thallium indium disulfide-II [No. 166] / r2SCAN+rVV10 / shear modulus: 27 GPa / Young's modulus: 70 GPa
NdHf3S6 [I41/amd] / r2SCAN+rVV10 / width of the clear window above the lowest plasmon: 0.00 eV / width of the hyperbolic range of photon energy: 0.00 eV / chroma C*: 27 / lightness L*: 41 / redness a*: 4 / yellowness b*: -27
Cs3Cu5O4 [P21/c] / r2SCAN+U / density: 4.71 g/cm³ / energy above competing phases: -4 meV/atom
Hg13Cd2As8Cl12 [P21/c] / r2SCAN+rVV10 / density: 7.08 g/cm³ / energy above competing phases: -29 meV/atom / cohesive energy: 2.13 eV/atom